First-principles data

At the TASK level, trigonal Mn₂GeI₆ (P3̄1m) shows a calculated electronic band gap of 3.19 eV.
At the r2SCAN level, monoclinic W₄CrNbCN₅ (Pm) shows a calculated electronic band gap of 0.00 eV.